La2NiGa in R3m / PBEsol / bulk modulus 35 GPa
Mo$_3$Nb$_2$Zr in No. 123 / PET-OMAD-S (machine-learned potential) / bulk modulus 174 GPa